Simulation summary

At the r2SCAN on HSE06 geometries level, an Al vacancy paired with a C atom occupying an Al lattice site in sapphire (alumina) (charge -1, spin 1/2, about C1 symmetry, nucleus: Al with 6 O at 1.89 to 1.95 Å, part of the defect, 5.84 Å from the atom with the most spin) shows a quadrupole coupling eQVzz/h of ²⁷Al of 3.69 MHz and a net spin on the atom (in its Voronoi cell) of 0.000 electrons.